{"formula": "reaction [In(C2HO4)(H2O)6]²⁺ ⇌ [In(C2O4)(H2O)4]⁺ + 2 H2O + H⁺ in aqueous solution", "case": "ligand, in any protonation state: oxalate", "xc": "r2SCAN-D4/SMD//B3LYP-D4 with no outer waters and a literature proton hydration energy", "remark": "the same calculation in ωB97M-V/SMD missed its lab check; the method's mean absolute error on like measurements is 4.0 log units", "pKa value at 25 °C": -7.5}
{"formula": "amorphous InGaZnO4 (a-InGaZnO4)", "case": "O atom (neighbours Ga at 1.82 Å (which has 4 O), Ga at 1.84 Å (5 O), Zn at 2.10 Å (4 O)), melt-quench model no. 2, without defects, 1 eV smearing, energy calibration from the experimental ZnO peak position", "xc": "r2SCAN with half a core hole", "remark": "not checked against measurements; a learned potential made the glass", "O K-edge absorption intensity at the top of peak 1 of 3 (as a cross section) [Mb]": 1.36, "O K-edge XAS peak cross-section (peak 2 of 3) [Mb]": 0.90, "O K-edge XANES intensity at the top of peak 3 of 3 (as a cross section) [Mb]": 0.88}
{"formula": "bare TiN(100)", "case": "reaction Ru(EtCp)2 → C14H17Ru* + H* (by C-H scission, on the surface's metal atoms; Ru(EtCp)2 = bis(ethylcyclopentadienyl)ruthenium) at a full inhibitor layer of trimethoxy(propyl)silane (bound by Si(nPr)(OMe)3 → SiC5H13O2* + CH3O*; 1.7 per nm²), 1.78 nm² cell, gas at 10 Pa", "xc": "transition-state theory on r2SCAN+rVV10", "remark": "not checked against measurements; assumes that the H is carried off; from a constrained structure, not a true saddle; its electronic state is in doubt; other bonds change too; with estimated vibrations", "log10 of the net turnover frequency in s⁻¹ at 150 °C, neglecting competing reactions": -17.1, "log10 of the net turnover frequency in s⁻¹ at 250 °C, neglecting competing reactions": -14.1, "log10 of the net turnover frequency in s⁻¹ at 350 °C, neglecting competing reactions": -12.0}
{"formula": "monoclinic zirconia", "sg": "P21/c, #14", "case": "B(i) defect", "xc": "r2SCAN with HSE06 band edges", "remark": "a lower state may be missing; the host's gap may be too narrow", "(+3/+1) thermodynamic transition level above the valence band edge [eV]": 3.81, "(+3/+1) thermodynamic transition level below the conduction band edge [eV]": 1.40, "(+1/-1) thermodynamic transition level above the valence band edge [eV]": 4.67, "(+1/-1) thermodynamic transition level below the conduction band edge [eV]": 0.54}
{"formula": "α-cristobalite SiO2(101) slab with 4.9 Si-H terminations per nm² of surface", "case": "reaction aniline → NHPh* + H* (by N-H scission, opening one of the surface's Si-O bonds), surface cell area 1.63 nm²", "xc": "HSE06-D3(BJ)//r2SCAN+rVV10", "remark": "not checked against measurements", "reaction energy with the products still adsorbed, referenced to the separated reactants [eV]": 0.87}
{"formula": "In-Ga-Zn oxide (amorphous, 2:2:1 metal atomic ratio)", "case": "O atom (bonded to 1 In, 2 Ga and 1 Zn at 1.86 to 2.18 Å), quenched sample no. 1, free of defects", "xc": "LAK on r2SCAN geometries", "remark": "such values missed their lab check; a learned potential made the glass", "C_Q (e²qQ/h) of ¹⁷O [MHz]": -3.23}
{"formula": "Si(111), with one H on each top Si atom, then modified (H replaced by Br: 0.9 per nm²)", "case": "recoil ejection of Br from the surface, kick along the outward normal to the Br atom, which has 1 Br-Si bond to the surface and is outermost, 1.15 nm² cell at 0 K, one trajectory after a recoil of 4.775 eV", "xc": "r2SCAN molecular dynamics", "surface-normal KE of Br (t = 16.19 fs) [eV]": 3.93, "surface-normal KE of Br (t = 33.79 fs) [eV]": 2.81, "surface-normal KE of Br (t = 55.79 fs) [eV]": 1.79, "surface-normal KE of Br (t = 82.19 fs) [eV]": 1.05, "surface-normal KE of Br (t = 115.19 fs) [eV]": 0.75}
{"formula": "Bi substitutional at the Se site of freestanding single-layer 1T-PtSe2", "xc": "r2SCAN+rVV10", "remark": "such values missed their lab check", "(+1/0) thermodynamic transition level above the valence band edge [eV]": 0.08, "(+1/0) thermodynamic transition level below the conduction band edge [eV]": 1.50, "(+1/0) charge transition level relative to the vacuum level [eV]": -5.87, "(0/-1) thermodynamic transition level above the valence band edge [eV]": 0.85, "(0/-1) thermodynamic transition level below the conduction band edge [eV]": 0.72, "(0/-1) charge transition level relative to the vacuum level [eV]": -5.10}
{"formula": "amorphous Al2O3 with 7.2×10¹⁴ OH/cm²", "case": "reaction [C2H5O]* + Mo(PhEt)2 → [C2H5O]Mo(PhEt)* + PhEt (Mo(PhEt)2 = bis(ethylbenzene)molybdenum) at a full inhibitor layer of ethanol (bound by EtOH + OH* → C2H5O* + H2O; 5.4 per nm²), 1.11 nm² periodic slab, gas held at 10 Pa", "xc": "transition-state theory on optB88-vdW//r2SCAN+rVV10", "remark": "not checked against measurements; an unconfirmed saddle; crowded by its periodic images; one patch of a glass that a learned potential made; the separated products may be too high; the slab has a lower form; with estimated vibrations", "log10 of the net turnover frequency in s⁻¹ at 150 °C, neglecting competing reactions": -23.7, "log10 of the net turnover frequency in s⁻¹ at 250 °C, neglecting competing reactions": -19.6, "log10 of the net turnover frequency in s⁻¹ at 350 °C, neglecting competing reactions": -16.9}
{"formula": "one Ru adatom on Ru(0001) with substitutional Al at x = 0.25 in the first atomic layer", "xc": "PBEsol", "remark": "functionals disagree on its spin; the added element's arrangement is assumed", "closest Ru separation at the diffusion saddle point (lowest-barrier hop) [Å]": 2.25, "Δz from the clean surface's topmost atom, at the saddle point of the hop with the lowest activation energy [Å]": 1.57, "Bader charge at the transition state of the lowest-barrier hop [e]": -0.51, "absolute value of the Hirshfeld-projected spin moment on the adatom, easiest-hop TS [μ_B]": 0.00}
{"formula": "hexagonal lanthanum oxide", "sg": "P-3m1, #164", "case": "V(La) defect, N↑ − N↓ equivalent to 1 μB at q = -2 and 0 μB at q = -3", "xc": "DD-r2SCAN", "remark": "one charge is never the lowest (negative U)", "(-2/-3) thermodynamic transition level above the valence band edge [eV]": 1.45, "(-2/-3) thermodynamic transition level below the conduction band edge [eV]": 4.58}
{"formula": "filled skutterudite LaFe4P12", "case": "r2SCAN-relaxed structure", "xc": "r2SCAN + spin-orbit coupling", "ρλ at constant λ [×10⁻¹⁶ Ω m²]": 36.2}